DFT results

Compound & Case & Theory & Remark & Substitutional C energy relative to the most stable C site there [eV] \\
\hline
interfacial diffusion of C at the Rh(111)/Ti(0001) coincidence interface & matched at 16:13 surface cells, rotated by 13.9°, Ti strained by 1.6% and 1.6% & DFT-r2SCAN & this method missed its lab check; an idealized interface; metastable, as the host can rebuild around the defect & 1.41 \\